formula, case, method, remark, net areal density of Ir atoms added per cycle at 300 °C [atoms/nm²], net areal density of Ir atoms added per cycle at 400 °C [atoms/nm²]
Ir growth on Ir(111) by thermal ALD with sequential exposures to Ir(hexafluoroacetylacetonate)(CO)₂ and N₂H₄, "doses: 10 Pa for 2 s then 100 Pa for 10 s, with 5 s purges, hfac: hexafluoroacetylacetonate", a mean-field microkinetic model on r2SCAN+rVV10//rev-vdW-DF2 (worse than guessing on published processes), "this model missed its lab check; the model has no sink for the precursor's carbon, so any that stays limits growth; self-limited growth", 2.5, 3.6